Computed values

* MnPd8 (I4/mmm): r²SCAN enthalpy of formation -0.2 eV per atom
* ZrCoPd2 (P63/mcm): r²SCAN (remark: the magnetic order is undecided) largest atom-resolved magnetic moment 1.17 μB, μ_0M_s 0.13 T, absolute DOS spin polarization at EF 60 %, ferromagnetic stabilization energy relative to the lowest competing magnetic order 2 meV per magnetic atom
* Cu₃CaO₄ (P2/m): r²SCAN+U enthalpy of formation -1.4 eV per atom
* InZn₂AgSe₄ (P6₃mc): r²SCAN+rVV10 mass density 6.18 g cm⁻³, cohesive energy per atom 3.13 eV per atom
* MoSr₃Te₅ (P6̄2m): r²SCAN mass density 5.84 g cm⁻³, energy relative to competing phases 176 meV atom⁻¹, cohesive energy per atom 3.77 eV per atom
* Nb3Fe2Pd (Fd-3m): r²SCAN enthalpy of formation 0.1 eV per atom
* Sr2ZnO2(SeO4) (Pnma): r²SCAN computed minimum direct band gap 1.87 eV
* Ge₃WN₄ (C2/c): r²SCAN net magnetization 0.0 μB/atom
* C₅N (R3̄c): r²SCAN+rVV10 volume 10 A^3/atom
* Ni₃GeS₅ (P2₁/m): r²SCAN+rVV10 largest atom-resolved magnetic moment 1.39 μB, μ_0M_s 0.04 T
* MgAu2S2 (P41212): r²SCAN+rVV10 volume 23 A^3/atom
* GeSeS (R3̄m): r²SCAN+rVV10 volume 22 A^3/atom